According to GGA-PBEsol, AuBiTe₄(100) surface (P2/m, #10) (17.6-Å-thick slab) has an average nearest-neighbor distance of 2.800 Å, a vertical distance between the film's topmost and bottommost nuclei of 15.62 Å and a shortest nearest-neighbor distance of 2.695 Å.
According to SCAN, a neutral Al-on-Ru antisite defect in L21 NbRu₂Al (32 atoms per supercell, pure elements as reference) (remark: doubtful: it includes the strain energy of another functional's geometry) has a defect formation energy of 1.72 eV.
At the GGA-PBEsol level, CaGa (Cmcm, #63) shows a V/N of 25.0 Å³/atom.
According to GGA-PBE, Co₂NiSi₆(100) surface (I4/mmm, #139) (5.7-Å-thick slab) has an average nearest-neighbor distance of 2.305 Å, a vertical distance between the film's topmost and bottommost nuclei of 3.801 Å and a shortest nearest-neighbor distance of 2.286 Å.
According to PBEsol+D3(BJ), cristobalite-type GeO₂(100) surface (P4₁2₁2, #92) (10.0-Å-thick slab) has a VBM depth below vacuum of 8.28 eV.
At the EAM (force field) level, W₄Ag (Fmmm, #69) (remark: without LO-TO splitting) shows an ω_max(Γ) of 227 1/cm.
At the r²SCAN level, InGa₄As₄Sb(11-20) surface (R3m, #160) (8.3-Å-thick slab) shows an electron affinity χ of 3.92 eV.
At the GGA-PBE level, InAl₂As₃(11-20) surface (P3m1, #156) (6.2-Å-thick slab) shows an average nearest-neighbor distance of 2.499 Å, a vertical distance between the film's topmost and bottommost nuclei of 4.922 Å and a shortest nearest-neighbor distance of 2.449 Å.